Computed values

Within r2SCAN+rVV10, the etch step (*O)Si(OH)3 + H2O(g) → *OH + Si(OH)4(g) (H2O breaking the last Si-O back bond; once the site has reacted with 2 H2O) on non-crystalline SiO2 with free OH at an areal density of 1.4 nm⁻² (Si center with Si-O distances of 1.61, 1.63, 1.63 and 1.63 Å before reaction, 1.63 Å bond cleaved, 1.45 nm² simulation cell) (remark: one patch of a glass that a learned potential made; one site of one small amorphous model; the reference surface relaxed to a lower form; the surface is metastable, as it has a lower form) is found to have a calculated gap of the thin slab with its surface states (before the step) of 5.77 eV, a calculated gap of the thin slab with its surface states (at the transition state) of 5.71 eV and a calculated gap of the thin slab with its surface states (after the step, with any gaseous product gone) of 5.67 eV. The reaction Ga(C2H5)2* → GaC2H5* + H* + C2H4(g) (β-hydride elimination; the group's β H atom goes to a surface Ge atom that is three or more bonds from its site) at the two atoms of one dimer (Ge-Ga(C2H5)2 and Ge-H) on otherwise clean Si(001)-2×1, with its top layer of Ge (2.36 nm² cell) was studied in r2SCAN+rVV10 (remark: its k-points omit Γ, so the gap may be too wide; the surface rearranged as it relaxed), where its calculated gap of the thin slab with its surface states (before the step) equals 0.88 eV, its calculated gap of the thin slab with its surface states (at the transition state) equals 0.88 eV and its calculated gap of the thin slab with its surface states (after the step, with any gaseous product gone) equals 0.91 eV. Within HSE06-D3(BJ)//r2SCAN+rVV10, the reaction N-H* + BMe3 → N-BMe2* + CH4 (first ligand exchange) on (0001)-oriented beta-Si3N4 with surface concentrations of 6.0 NH2/nm2 and 6.0 NH/nm2 (1.50 nm² surface cell) is found to have a calculated gap of the thin slab with its surface states (before the step) of 4.14 eV, a highest occupied level of the slab (before the step, relative to vacuum) of -4.87 eV, a lowest unoccupied level of the slab (before the step, relative to vacuum) of -0.73 eV, a calculated gap of the thin slab with its surface states (at the transition state) of 4.37 eV, a calculated gap of the thin slab with its surface states (after the step, with any gaseous product gone) of 4.32 eV and a highest occupied level of the slab (after the step, with any gaseous product gone, relative to vacuum) of -5.17 eV.